Computed values

crystal	space group	case	experimental value	functional	result
calcite-type AlBO3	-	temperature: 300	-	r2SCAN meta-GGA	lattice thermal conductivity in its best direction at 300 K by the Boltzmann equation in r2SCAN 45.21 W/(m K); mean lattice thermal conductivity with one isotope of each element at 300 K by the Boltzmann equation in r2SCAN 44.96 W/(m K); share of the heat-carrying phonons' scattering that is by four-phonon collisions at 300 K by the Boltzmann equation in r2SCAN 3.0 %; free path beyond which half of the heat is carried at 300 K by the Boltzmann equation in r2SCAN 36.7 nm; lattice thermal conductivity along a at 300 K by the Boltzmann equation in r2SCAN 45.21 W/(m K); lattice thermal conductivity along b at 300 K by the Boltzmann equation in r2SCAN 45.21 W/(m K)
ZnGa2SnN4	#7	temperature: 300	-	r2SCAN meta-GGA	lattice thermal conductivity in its best direction at 300 K by the Boltzmann equation in r2SCAN 66.73 W/(m K); mean lattice thermal conductivity with one isotope of each element at 300 K by the Boltzmann equation in r2SCAN 68.59 W/(m K); share of the heat-carrying phonons' scattering that is by four-phonon collisions at 300 K by the Boltzmann equation in r2SCAN 3.7 %; free path beyond which half of the heat is carried at 300 K by the Boltzmann equation in r2SCAN 488.7 nm; lattice thermal conductivity along a at 300 K by the Boltzmann equation in r2SCAN 60.56 W/(m K); lattice thermal conductivity along b at 300 K by the Boltzmann equation in r2SCAN 60.68 W/(m K)
NaCaLuZn3O6	#19	temperature: 300	-	r2SCAN meta-GGA	lattice thermal conductivity in its best direction at 300 K by the Boltzmann equation in r2SCAN 2.07 W/(m K); mean lattice thermal conductivity with one isotope of each element at 300 K by the Boltzmann equation in r2SCAN 1.73 W/(m K); share of the heat-carrying phonons' scattering that is by four-phonon collisions at 300 K by the Boltzmann equation in r2SCAN 19.4 %; free path beyond which half of the heat is carried at 300 K by the Boltzmann equation in r2SCAN 16.7 nm; lattice thermal conductivity along a at 300 K by the Boltzmann equation in r2SCAN 1.70 W/(m K); lattice thermal conductivity along b at 300 K by the Boltzmann equation in r2SCAN 2.07 W/(m K)
Li2Zn2InGaP4	#25	temperature: 300	-	r2SCAN meta-GGA	lattice thermal conductivity in its best direction at 300 K by the Boltzmann equation in r2SCAN 12.07 W/(m K); mean lattice thermal conductivity with one isotope of each element at 300 K by the Boltzmann equation in r2SCAN 10.81 W/(m K); share of the heat-carrying phonons' scattering that is by four-phonon collisions at 300 K by the Boltzmann equation in r2SCAN 7.2 %; free path beyond which half of the heat is carried at 300 K by the Boltzmann equation in r2SCAN 163.3 nm; lattice thermal conductivity along a at 300 K by the Boltzmann equation in r2SCAN 11.50 W/(m K); lattice thermal conductivity along b at 300 K by the Boltzmann equation in r2SCAN 12.07 W/(m K)
Se2S	#14	temperature: 300	-	r²SCAN+rVV10	lattice thermal conductivity in its best direction at 300 K by the Boltzmann equation in r2SCAN 2.21 W/(m K); mean lattice thermal conductivity with one isotope of each element at 300 K by the Boltzmann equation in r2SCAN 1.01 W/(m K); share of the heat-carrying phonons' scattering that is by four-phonon collisions at 300 K by the Boltzmann equation in r2SCAN 17.3 %; free path beyond which half of the heat is carried at 300 K by the Boltzmann equation in r2SCAN 4.8 nm
Ta2O5	#59	temperature: 300	Ta2O5 (phase not stated): thermal conductivity 0.12 W/(m K) (cross-plane, 0.5-2.0 um sputtered film on silicon)	r2SCAN meta-GGA	lattice thermal conductivity in its best direction at 300 K by the Boltzmann equation in r2SCAN 17.25 W/(m K); mean lattice thermal conductivity with one isotope of each element at 300 K by the Boltzmann equation in r2SCAN 10.50 W/(m K); share of the heat-carrying phonons' scattering that is by four-phonon collisions at 300 K by the Boltzmann equation in r2SCAN 10.6 %; free path beyond which half of the heat is carried at 300 K by the Boltzmann equation in r2SCAN 14.9 nm; lattice thermal conductivity along a at 300 K by the Boltzmann equation in r2SCAN 4.82 W/(m K); lattice thermal conductivity along b at 300 K by the Boltzmann equation in r2SCAN 9.38 W/(m K)
SrMg(TeO3)2	Pnma	temperature: 300	-	r2SCAN meta-GGA	lattice thermal conductivity in its best direction at 300 K by the Boltzmann equation in r2SCAN 1.40 W/(m K); mean lattice thermal conductivity with one isotope of each element at 300 K by the Boltzmann equation in r2SCAN 0.95 W/(m K); share of the heat-carrying phonons' scattering that is by four-phonon collisions at 300 K by the Boltzmann equation in r2SCAN 29.0 %; free path beyond which half of the heat is carried at 300 K by the Boltzmann equation in r2SCAN 2.1 nm; lattice thermal conductivity along a at 300 K by the Boltzmann equation in r2SCAN 0.77 W/(m K); lattice thermal conductivity along b at 300 K by the Boltzmann equation in r2SCAN 1.40 W/(m K)
PtSnO4	#87	temperature: 300	-	r2SCAN meta-GGA	lattice thermal conductivity in its best direction at 300 K by the Boltzmann equation in r2SCAN 58.01 W/(m K); mean lattice thermal conductivity with one isotope of each element at 300 K by the Boltzmann equation in r2SCAN 26.69 W/(m K); share of the heat-carrying phonons' scattering that is by four-phonon collisions at 300 K by the Boltzmann equation in r2SCAN 5.0 %; free path beyond which half of the heat is carried at 300 K by the Boltzmann equation in r2SCAN 138.9 nm; lattice thermal conductivity along a at 300 K by the Boltzmann equation in r2SCAN 9.48 W/(m K); lattice thermal conductivity along b at 300 K by the Boltzmann equation in r2SCAN 9.48 W/(m K)
AgInSiTe4	I-4	temperature: 300	-	r2SCAN meta-GGA	lattice thermal conductivity in its best direction at 300 K by the Boltzmann equation in r2SCAN 2.15 W/(m K); mean lattice thermal conductivity with one isotope of each element at 300 K by the Boltzmann equation in r2SCAN 2.12 W/(m K); share of the heat-carrying phonons' scattering that is by four-phonon collisions at 300 K by the Boltzmann equation in r2SCAN 10.8 %; free path beyond which half of the heat is carried at 300 K by the Boltzmann equation in r2SCAN 84.4 nm; lattice thermal conductivity along a at 300 K by the Boltzmann equation in r2SCAN 2.15 W/(m K); lattice thermal conductivity along b at 300 K by the Boltzmann equation in r2SCAN 2.15 W/(m K)
SnGeSiO6	#149	temperature: 300	-	r2SCAN meta-GGA	lattice thermal conductivity in its best direction at 300 K by the Boltzmann equation in r2SCAN 32.20 W/(m K); mean lattice thermal conductivity with one isotope of each element at 300 K by the Boltzmann equation in r2SCAN 31.98 W/(m K); share of the heat-carrying phonons' scattering that is by four-phonon collisions at 300 K by the Boltzmann equation in r2SCAN 1.8 %; free path beyond which half of the heat is carried at 300 K by the Boltzmann equation in r2SCAN 117.3 nm; lattice thermal conductivity along a at 300 K by the Boltzmann equation in r2SCAN 29.78 W/(m K); lattice thermal conductivity along b at 300 K by the Boltzmann equation in r2SCAN 29.78 W/(m K)
Mo2SiSe2S4	C2/m	-	-	r²SCAN+rVV10	lattice thermal conductivity in its best direction at 300 K by the Boltzmann equation in r2SCAN 50.38 W/(m K)
KVO3	#57	temperature: 300	-	r²SCAN+rVV10	lattice thermal conductivity in its best direction at 300 K by the Boltzmann equation in r2SCAN 2.14 W/(m K); mean lattice thermal conductivity with one isotope of each element at 300 K by the Boltzmann equation in r2SCAN 1.53 W/(m K); share of the heat-carrying phonons' scattering that is by four-phonon collisions at 300 K by the Boltzmann equation in r2SCAN 27.8 %; free path beyond which half of the heat is carried at 300 K by the Boltzmann equation in r2SCAN 2.7 nm; lattice thermal conductivity along a at 300 K by the Boltzmann equation in r2SCAN 0.92 W/(m K); lattice thermal conductivity along b at 300 K by the Boltzmann equation in r2SCAN 1.46 W/(m K)
CaAsPO6	P-6c2	temperature: 300	-	r2SCAN meta-GGA	lattice thermal conductivity in its best direction at 300 K by the Boltzmann equation in r2SCAN 25.93 W/(m K); mean lattice thermal conductivity with one isotope of each element at 300 K by the Boltzmann equation in r2SCAN 20.60 W/(m K); share of the heat-carrying phonons' scattering that is by four-phonon collisions at 300 K by the Boltzmann equation in r2SCAN 2.3 %; free path beyond which half of the heat is carried at 300 K by the Boltzmann equation in r2SCAN 55.8 nm; lattice thermal conductivity along a at 300 K by the Boltzmann equation in r2SCAN 25.93 W/(m K); lattice thermal conductivity along b at 300 K by the Boltzmann equation in r2SCAN 25.93 W/(m K)
Be4PoTe3	P-43m	temperature: 300	-	r²SCAN+rVV10	lattice thermal conductivity in its best direction at 300 K by the Boltzmann equation in r2SCAN 41.70 W/(m K); mean lattice thermal conductivity with one isotope of each element at 300 K by the Boltzmann equation in r2SCAN 57.49 W/(m K); share of the heat-carrying phonons' scattering that is by four-phonon collisions at 300 K by the Boltzmann equation in r2SCAN 8.7 %; free path beyond which half of the heat is carried at 300 K by the Boltzmann equation in r2SCAN 159.1 nm; lattice thermal conductivity along a at 300 K by the Boltzmann equation in r2SCAN 41.70 W/(m K); lattice thermal conductivity along b at 300 K by the Boltzmann equation in r2SCAN 41.70 W/(m K)
rhombohedral Ca3SiO5	#160	-	-	r2SCAN meta-GGA	lattice thermal conductivity in its best direction at 300 K by the Boltzmann equation in r2SCAN 2.92 W/(m K); ratio of the lattice thermal conductivity to the linear expansion at 300 K in r2SCAN 0.30 MW/m
CuHg2AlTe4	#121	temperature: 300	-	r2SCAN meta-GGA	lattice thermal conductivity in its best direction at 300 K by the Boltzmann equation in r2SCAN 1.73 W/(m K); mean lattice thermal conductivity with one isotope of each element at 300 K by the Boltzmann equation in r2SCAN 1.51 W/(m K); share of the heat-carrying phonons' scattering that is by four-phonon collisions at 300 K by the Boltzmann equation in r2SCAN 26.0 %; free path beyond which half of the heat is carried at 300 K by the Boltzmann equation in r2SCAN 31.5 nm; lattice thermal conductivity along a at 300 K by the Boltzmann equation in r2SCAN 1.73 W/(m K); lattice thermal conductivity along b at 300 K by the Boltzmann equation in r2SCAN 1.73 W/(m K)